DFT results

We ran DFT (PBEsol) on ordered GeSe0.5S0.5 (P4/mmm) and found that its GH is 51.16 GPa, its E_VRH is 123.2 GPa, its elastic stiffness constant C11 is 135.2 GPa, its elastic stiffness constant C12 is 65.39 GPa, its elastic stiffness constant C13 is 7.24 GPa and its elastic stiffness constant C33 is 193.1 GPa.
When NaAg4As2 (R-3m) is calculated with SevenNet-0 (machine-learned potential), the GH is 8.34 GPa, the E_VRH is 23.32 GPa, the elastic stiffness constant C11 is 80.51 GPa, the elastic stiffness constant C12 is 63.98 GPa, the elastic stiffness constant C13 is 21.10 GPa and the elastic stiffness constant C33 is 33.94 GPa.
When MnCo4Ni3 (P-4m2) is calculated with PET-OMat-S (machine-learned potential), the GH is 81.60 GPa, the E_VRH is 210.0 GPa, the elastic stiffness constant C11 is 220.1 GPa, the elastic stiffness constant C12 is 131.2 GPa, the elastic stiffness constant C13 is 137.8 GPa and the elastic stiffness constant C33 is 221.8 GPa.
When NbW3 (Ama2) is calculated with PET-MAD-S 1.6 (machine-learned potential), the GH is 105.0 GPa, the E_VRH is 271.4 GPa, the Poisson's ratio from the Hill-averaged bulk and shear moduli is 0.292, the vL (polycrystal) is 4.724 km s⁻¹, the S-wave velocity of the polycrystalline material is 2.558 km s⁻¹ and the θD^el is 332.7 K.
When cubic CdS (F-43m) is calculated with PBE+D3(BJ), the GH is 15.72 GPa, the E_VRH is 43.33 GPa, the elastic stiffness constant C11 is 70.40 GPa, the elastic stiffness constant C12 is 53.77 GPa and the elastic stiffness constant C44 is 24.05 GPa. When CdS (P63mc) is measured, the Young's modulus is 45 GPa. When CdS (hexagonal, P63mc) is measured, the shear modulus is 15 GPa (293 K, polycrystal average from single-crystal data).
When In3NPAs (Imm2) is calculated with PBEsol+D3(BJ), the GH is 29.76 GPa, the E_VRH is 79.55 GPa, the Poisson's ratio from the Hill-averaged bulk and shear moduli is 0.336, the Vickers hardness HV from an empirical formula is 4.495 GPa, the vL (polycrystal) is 4.577 km s⁻¹ and the S-wave velocity of the polycrystalline material is 2.273 km s⁻¹.
We ran PET-OMAD-S+D3(BJ) (machine-learned potential) on SnS2 (Fd-3m) and found that its GH is 30.28 GPa, its E_VRH is 74.46 GPa, its elastic stiffness constant C11 is 73.61 GPa, its elastic stiffness constant C12 is 32.07 GPa and its elastic stiffness constant C44 is 38.97 GPa.
We ran MACE-MPA-0 (machine-learned potential) on B2 MgLu and found that its GH is 23.32 GPa, its E_VRH is 60.03 GPa, its elastic stiffness constant C11 is 61.67 GPa, its elastic stiffness constant C12 is 39.57 GPa, its elastic stiffness constant C44 is 38.26 GPa and its Poisson's ratio from the Hill-averaged bulk and shear moduli is 0.287.
When CsRbGeBrI5 (Imm2) is calculated with PET-OMAD-S (machine-learned potential), the GH is 4.30 GPa, the E_VRH is 11.62 GPa, the Poisson's ratio from the Hill-averaged bulk and shear moduli is 0.352, the vL (polycrystal) is 1.974 km s⁻¹, the S-wave velocity of the polycrystalline material is 0.943 km s⁻¹ and the θD^el is 93.57 K.
When PbSi7C4Ge4 (P3m1) is calculated with SevenNet-l3i5 (machine-learned potential), the GH is 23.42 GPa, the E_VRH is 63.90 GPa, the elastic stiffness constant C11 is 106.3 GPa, the elastic stiffness constant C12 is 49.97 GPa, the elastic stiffness constant C13 is 69.74 GPa and the elastic stiffness constant C33 is 129.0 GPa.
We ran PET-OMAD-S (machine-learned potential) on Al3P2As (I-4m2) and found that its GH is 40.13 GPa, its E_VRH is 102.7 GPa, its elastic stiffness constant C11 is 140.0 GPa, its elastic stiffness constant C12 is 34.54 GPa, its elastic stiffness constant C13 is 59.86 GPa and its elastic stiffness constant C33 is 112.5 GPa.
We ran PET-MAD-S 1.6 (machine-learned potential) on cubic TaC and found that its GH is 140.9 GPa, its E_VRH is 357.1 GPa, its elastic stiffness constant C11 is 619.8 GPa, its elastic stiffness constant C12 is 73.62 GPa and its elastic stiffness constant C44 is 87.42 GPa. In the lab, TaC (Fm-3m) shows a shear modulus of 221 GPa, a Young's modulus of 560 GPa, a C11 of 550 GPa (B1, single crystal, neutron data), a C12 of 150 GPa (B1, single crystal, neutron data) and a C44 of 190 GPa (B1, single crystal, neutron data).
We ran SevenNet-l3i5 (machine-learned potential) on Ti4Mo2AlSn (R-3m) and found that its GH is 22.84 GPa, its E_VRH is 65.15 GPa, its elastic stiffness constant C11 is 178.9 GPa, its elastic stiffness constant C12 is 125.6 GPa, its elastic stiffness constant C13 is 125.8 GPa and its elastic stiffness constant C33 is 221.4 GPa.
We ran PET-MAD-S 1.6 (machine-learned potential) on TiNbAl6 (Cmmm) and found that its GH is 94.14 GPa, its E_VRH is 219.9 GPa, its Poisson's ratio from the Hill-averaged bulk and shear moduli is 0.168, its vL (polycrystal) is 7.670 km s⁻¹, its S-wave velocity of the polycrystalline material is 4.845 km s⁻¹ and its θD^el is 634.3 K.
When Ag5AuSn2 (Pmm2) is calculated with PET-OMat-S (machine-learned potential), the GH is 14.37 GPa, the E_VRH is 40.62 GPa, the Poisson's ratio from the Hill-averaged bulk and shear moduli is 0.413, the vL (polycrystal) is 3.060 km s⁻¹, the S-wave velocity of the polycrystalline material is 1.175 km s⁻¹ and the θD^el is 147.6 K.
When AuSn3 (Pm-3m) is calculated with PET-MAD-S 1.6 (machine-learned potential), the GH is 9.87 GPa, the E_VRH is 28.04 GPa, the elastic stiffness constant C11 is 63.96 GPa, the elastic stiffness constant C12 is 55.97 GPa, the elastic stiffness constant C44 is 17.79 GPa and the Poisson's ratio from the Hill-averaged bulk and shear moduli is 0.420.